Mg3CuS3Se (Cm), on the lattice of Mg3CdS3Se by DFT-LDA -> N(E) within ~0.2 eV of EF 0.558 states/eV per atom
LaP2O4I (P4/mmm, tetragonal) by HSE -> N(E) within ~0.2 eV of EF 0.213 states/eV per atom
V4In2CO (P-3m1, trigonal) by r2SCAN+SOC -> N(E) within ~0.2 eV of EF 0.673 states/eV per atom
Y3SbS2 (Immm, orthorhombic) by HSE -> N(E) within ~0.2 eV of EF 0.349 states/eV per atom
Mo2Co3Ag (P-6m2, hexagonal) by r²SCAN -> N(E) within ~0.2 eV of EF 0.880 states/eV per atom, near-EF spin polarization -25.12 %, largest atomic spin magnetic moment 1.683 μ_B
VCo3Al2 (P4/mmm), on the lattice of VCo3Ga2 by DFT-LDA -> N(E) within ~0.2 eV of EF 0.654 states/eV per atom
ordered Hf0.25Zr0.75C (Pm-3m, cubic), on the lattice of HfNb3C4 by WC -> N(E) within ~0.2 eV of EF 0.136 states/eV per atom
Y2AuPd (Fm-3m, cubic), on the lattice of Y2RhPd by HSE -> N(E) within ~0.2 eV of EF 0.514 states/eV per atom, average electron speed at the Fermi level 7.275 10⁵ m/s
AgInSn (Ima2) by vdW-DF-C09 -> N(E) within ~0.2 eV of EF 0.410 states/eV per atom
InTiAl2Sb4 (I-4, tetragonal) by BLYP (remark: doubtful) -> N(E) within ~0.2 eV of EF 0.470 states/eV per atom
MoPtNi2 (I-4m2) by DFT-LDA -> N(E) within ~0.2 eV of EF 0.796 states/eV per atom, average electron speed at the Fermi level 3.015 10⁵ m/s
B20 PtAl (P213), -0.8% biaxial strain in the (111) plane by GGA-PBEsol -> N(E) within ~0.2 eV of EF 0.199 states/eV per atom, ΔE vs. the undeformed cell 1.811 meV per atom, mean biaxial stress (tension positive) -2.555 GPa
CoAlF6 (R-3, rhombohedral) by rev-vdW-DF2 -> N(E) within ~0.2 eV of EF 0.736 states/eV per atom, near-EF spin polarization -100 %, largest atomic spin magnetic moment 3.125 μ_B
AlB3As4 (R3m, rhombohedral), at 4 GPa by GGA-PBEsol -> N(E) within ~0.2 eV of EF 0.115 states/eV per atom
Hf3NbCN3 (Pmmm, orthorhombic) by AM05 -> N(E) within ~0.2 eV of EF 0.305 states/eV per atom
NiAl2 (P-62m) by LAK -> N(E) within ~0.2 eV of EF 0.356 states/eV per atom